Calculated properties

Q: What does rVV10 give for In6AlGaTe7S (space group Cm) (remark: doubtful: it includes the strain energy of another functional's geometry)?
A: The alloy formation enthalpy from the Amm2 parent compounds In6Ga2Te7S and In6Al2Te7S is 0.378 meV atom⁻¹.